Simulation summary

V4Au2CN in P-3m1 by DFT-r2SCAN => average interband ε₂ between 800 and 2500 nm 42
Ba2Fe2AlF11 in P32 by r2SCAN+U shifted to the HSE06 gap => refractive index in the long-wavelength limit 1.52, high-frequency dielectric constant ε∞ 2.32, refractive index at 589 nm 1.53, zero-frequency electronic birefringence Δn(0) 0.007, optical birefringence at 589 nm 0.007, Abbe coefficient 79
Cs2BaNp2O7 in I4/mmm by DFT-r2SCAN => formation energy -2.98 eV per atom
Ba5(BO3)3Cl in C2221 by DFT-r2SCAN => formation energy -3.05 eV per atom
BiCd2InO6 in R3 by DFT-r2SCAN => minimum Bi–O interatomic distance 2.10 Å, minimum In–O interatomic distance 2.13 Å, minimum Cd–O interatomic distance 2.23 Å
KCoF4 in Cmcm by r2SCAN+U => average atomic basin volume of potassium from Bader analysis 18.9 Å³, average atomic basin volume of cobalt from Bader analysis 7.2 Å³, average atomic basin volume of fluorine from Bader analysis 14.9 Å³
Hf2MnCo6 in Fmmm by DFT-r2SCAN => atomic volume 13.2 Å3/atom
C6H12Cl2CuN4O4 in P21/c by r2SCAN+rVV10 => average atomic basin volume of copper from Bader analysis 9.7 Å³, average atomic basin volume of carbon from Bader analysis 6.6 Å³, average atomic basin volume of oxygen from Bader analysis 14.8 Å³, average atomic basin volume of nitrogen from Bader analysis 15.6 Å³, average atomic basin volume of hydrogen from Bader analysis 3.7 Å³, average atomic basin volume of chlorine from Bader analysis 33.2 Å³
CaCoIrB2 in I-4m2 by DFT-r2SCAN => Ca 3d partial density of states at the Fermi level per eV per Ca atom 0.13, Co 3d partial density of states at the Fermi level per eV per Co atom 0.23, Ir 5d partial density of states at the Fermi level per eV per Ir atom 0.088, B 2p partial density of states at the Fermi level per eV per B atom 0.11
Nb12Bi3Sb in Pmmm by DFT-r2SCAN => average atomic basin volume of niobium from Bader analysis 17.4 Å³, average atomic basin volume of bismuth from Bader analysis 24.0 Å³, average atomic basin volume of antimony from Bader analysis 23.4 Å³
Mg6CrVO8 in P4/mmm by r2SCAN+U => minimum Cr–O interatomic distance 2.08 Å, minimum Mg–O interatomic distance 2.10 Å, minimum V–O interatomic distance 2.13 Å
Rh2Zr2O7 in Fd-3m by r2SCAN shifted to the HSE06 gap => refractive index in the long-wavelength limit 2.47, high-frequency dielectric constant ε∞ 6.08, refractive index at 589 nm 2.57, Abbe coefficient 18, direct absorption onset at α = 1 μm⁻¹ 3.49 eV, computed excess of the optical onset over the energy gap 0.56 eV
MgAl2Te4 in R-3m by r2SCAN+rVV10 shifted to the HSE06 gap => refractive index in the long-wavelength limit 2.66, high-frequency dielectric constant ε∞ 7.09, refractive index at 589 nm 2.90, zero-frequency electronic birefringence Δn(0) 0.142, optical birefringence at 589 nm 0.245, direct absorption onset at α = 1 μm⁻¹ 1.82 eV
Ta3SiS6 in P63/mcm by DFT-r2SCAN => Ta 5d partial density of states at the Fermi level per eV per Ta atom 0.55, Si 3p partial density of states at the Fermi level per eV per Si atom 0.062, S 3p partial density of states at the Fermi level per eV per S atom 0.081
La2Ag3Al5 in P-4m2 by DFT-r2SCAN => L* (CIELAB colour) 84, a* coordinate in CIELAB color space -3, CIELAB b* 4, C* 5
Sr3LaTe4 in Cmmm by r2SCAN+rVV10 => atomic volume 35.8 Å3/atom
LiBr7 in P-1 by r2SCAN+rVV10 => first-order pressure coefficient of the electronic gap -151 meV/GPa, computed hydrostatic deformation potential of the gap (dE_g/dlnV) 1.73 eV, computed V(∂Eg^dir/∂V) 1.68 eV, inverse volume compressibility 11.5 GPa
Sc5PtZn4 in P4/mmm by DFT-r2SCAN (remark: metallic, and in good metals electrons carry most of the heat) => Pugh ratio (K/G) 1.81, compressional wave velocity 5.07 km/s, transverse acoustic velocity 2.86 km/s, Debye-averaged speed of sound 3.18 km/s, Debye temperature (ΘD) 359 K, minimum lattice thermal conductivity 0.86 W m-1 K-1
Pd2ZrTe3 in P21/m by r2SCAN+rVV10 => plasma frequency ωp 2.46 eV, rms Fermi velocity ⟨v_F²⟩^(1/2) 3.00 ×10⁵ m/s, resistivity–mean free path product (ρλ) 25.9 ×10⁻¹⁶ Ω m², minimum plasma frequency 1.33 eV, largest intraband plasma frequency 3.38 eV, resistivity scaling figure of merit ρλ for the best axis 14.3 ×10⁻¹⁶ Ω m²
Ba2Pt6SiSb in C2/m, 121Sb Mössbauer parameters by DFT-r2SCAN => isomer shift (IS) at the Sb site relative to InSb 2.69 mm/s, quadrupolar coupling constant at the Sb nucleus -2.35 mm/s, antimony electric field gradient (Vzz) 5.36 ×10²¹ V/m², Sb-site field-gradient asymmetry parameter 0.51
La8As4PSe3 in R-3m by r2SCAN+rVV10 => normalized first moment of the occupied As 4p projected density of states about EF -2.49 eV, 3p-projected electron count per P site in the occupied bands 3.8, normalized first moment of the occupied P 3p projected density of states about EF -2.54 eV, 4p-projected electron count per Se site in the occupied bands 4.5, normalized first moment of the occupied Se 4p projected density of states about EF -4.17 eV
Rb2Cu2MnTe4 in C2/m by r2SCAN+rVV10 => plasma frequency ωp 2.39 eV, rms Fermi velocity ⟨v_F²⟩^(1/2) 4.61 ×10⁵ m/s, resistivity–mean free path product (ρλ) 43.2 ×10⁻¹⁶ Ω m², minimum plasma frequency 0.92 eV, largest intraband plasma frequency 3.54 eV, resistivity scaling figure of merit ρλ for the best axis 21.8 ×10⁻¹⁶ Ω m²
Mg6Sn2Ge in P-3m1 by r2SCAN shifted to the HSE06 gap => computed excess of the optical onset over the energy gap 1.04 eV, direct absorption onset at α = 10 μm⁻¹ 2.20 eV, α_direct at λ = 589 nm 6.2 per μm, η_max of an ideal 0.5 μm thick solar cell (direct transitions only) 3.0 %
Ca3Ge3Si in C2/m by DFT-r2SCAN => ρλ along the worst axis 57.6 ×10⁻¹⁶ Ω m²